Calculated properties

Within LDA, Sc-doped wurtzite AlN with Sc on 25% of cation sites, confined to alternate (0001) planes (stress-free, Al36Sc12N48 cell, single domain) is found to have a C11 of 327 GPa, a C12 of 145 GPa, a C13 of 133 GPa, a C33 of 254 GPa and a C44 of 93 GPa. Within PBEsol, wz-GaN with a cation-site Sc concentration of 25% ((0001) film at +3% biaxial strain, one quasi-random Ga36Sc12N48 cell, single domain) (remark: not checked against measurements) is found to have a C11 of 254 GPa, a C12 of 107 GPa, a C13 of 103 GPa, a C33 of 197 GPa and a C44 of 87 GPa.